{"compound": "AlN(10-10), with one NH2 on each top Al and one H on each top N, after adsorbing 2.2 HCl per nm²", "system": "0.93 nm² cell", "method": "r²SCAN+rVV10", "remark": "from a provisional projection", "H-N ICOHP (avg.), added H attached to 1 N [eV]": -8.64, "mean ICOBI per H–N bond, added H with 1 N neighbors": 0.78}